Simulation summary

rev-vdW-DF2 run on O2SrTl2 (R-3m, rhombohedral) finished: electron band mass = 0.24 m_e
HSE06 hybrid DFT run on CaLa2O4 (Fd-3m, cubic) finished: electron band mass = 0.79 m_e
MGGAC run on Cd2S4Th (Cmmm, orthorhombic) finished: electron band mass = 0.26 m_e
GGA-PBEsol run on CsScSeTe (R3m, rhombohedral) finished: electron band mass = 0.51 m_e
GGA-PBEsol run on CdGe2O5 (C2/c, monoclinic) finished: electron band mass = 0.24 m_e
GGA-PBEsol run on RbAlBr5Cl (P1) (remark: doubtful) finished: electron band mass = 1.68 m_e
GGA-PBEsol run on BiLi2Te4Y (P2/m, monoclinic) (remark: doubtful) finished: electron band mass = 0.26 m_e
LAK run on Pb3S4Se2Sn3 (P3m1, trigonal) (remark: doubtful: it relaxed to a cell whose proportions differ from the given one's by over 8%) finished: electron band mass = 0.30 m_e
GAM run on InSe3Y (Pnma, orthorhombic) finished: electron band mass = 0.31 m_e
vdW-DF-cx run on ordered Sn0.375Si0.625 (P-43m, cubic) finished: electron band mass = 0.17 m_e
r2SCAN meta-GGA run on Cd2HgSn3Te6 (P3m1, trigonal) finished: electron band mass = 0.14 m_e
GGA-PBEsol run on BaSSe2 (Cc, monoclinic) finished: electron band mass = 0.82 m_e
rVV10 run on BeI4Zn (I222, orthorhombic) finished: electron band mass = 0.65 m_e
r²SCAN+D3(BJ)-ATM run on MgSb2 (Pna21) finished: electron band mass = 0.46 m_e
SG4 run on LiNa2SSe3Ta (Cm, monoclinic) finished: electron band mass = 1.76 m_e
DFT-LDA run on CaINSr (P-3m1, trigonal) (remark: doubtful) finished: electron band mass = 0.25 m_e
GGA-PBEsol run on LaTlS2 (R3m) finished: electron band mass = 1.44 m_e
HSE12s run on Cd7S2Se3Te2 (R3m, rhombohedral) finished: electron band mass = 0.13 m_e
r2SCAN meta-GGA run on BaNb2O6 (C2/m, monoclinic) finished: electron band mass = 1.10 m_e
GGA-PBEsol run on CsRbSe (P4_2/mmc, tetragonal) finished: electron band mass = 0.32 m_e
r2SCAN meta-GGA run on ordered Ga0.2Al0.8Sb (I-4m2, tetragonal) finished: electron band mass = 0.17 m_e
GGA-PBEsol run on Na2Li2HfO4 (C2/m) finished: electron band mass = 0.55 m_e
GGA-PBEsol run on Al2GaIn3N6 (P3m1, trigonal) finished: electron band mass = 0.10 m_e
r2SCAN meta-GGA run on Rb5Li3O4 (P-43m) finished: electron band mass = 0.43 m_e
TASK run on KSSeY (R3m, rhombohedral) finished: electron band mass = 0.63 m_e
r2SCAN meta-GGA run on SSe2Sr3 (Immm, orthorhombic) (remark: doubtful) finished: electron band mass = 0.40 m_e
AK13 run on InGa2Sb2P (Cmc21) finished: electron band mass = 0.07 m_e
r2SCAN meta-GGA run on AlBiTeZn (R3m, rhombohedral) finished: electron band mass = 0.05 m_e
r2SCAN meta-GGA run on HgMg2S8Zn5 (P3m1, trigonal) finished: electron band mass = 0.26 m_e
MS1 run on Co2SbAsS2 (P21) finished: electron band mass = 2.37 m_e
r2SCAN meta-GGA run on AcHLiP (P4/nmm, tetragonal) finished: electron band mass = 0.29 m_e
BEEF-vdW run on RbS4TlY2 (P-6m2, hexagonal) (remark: doubtful) finished: electron band mass = 1.51 m_e